Computed values

| Compound | Symmetry | Case | Method | Remark | Result |
|---|---|---|---|---|---|
| U2Zr | P6/mmm, no. 191 | - | PET-MAD-S 1.6 (machine-learned potential) | - | heat of formation 0.0 eV atom⁻¹ |
| Ta3WAl12 | Immm, no. 71 | biaxially strained by +3% in the (001) plane, cell otherwise fixed | PBEsol | - | average DOS within approximately ±0.4 eV of the Fermi level 0.317 states/eV per atom; strain energy Es 29.52 meV/atom; mean in-plane stress σ∥ (positive = tensile) 9.522 GPa |
| Sc2FeCo3 | R-3m, no. 166 | under biaxial strain of -1.6% in the (0001) plane | LDA | doubtful | E_MAE (easy axis > 0) -0.028 meV/atom; magneto-crystalline anisotropy energy (MAE) per volume (positive values favour an easy axis) -0.367 MJ/m³; orbital magnetic moment of the most magnetic element 0.044 Bohr magnetons; strain energy Es 6.334 meV/atom; mean in-plane stress σ∥ (positive = tensile) -5.058 GPa |
| Cs2TiF2I4 | C2/m, no. 12 | with the lattice vectors of Cs2TiF2Br4 | PBEsol | - | threshold energy for strong absorption (10 per micrometer) 0.788 eV; reflectance at 589 nm 14.89 %; refractive index at 589 nm 2.241; extinction coefficient at 589 nm 0.166; refractive index at 193 nm 2.140; extinction coefficient at 193 nm 0.968 |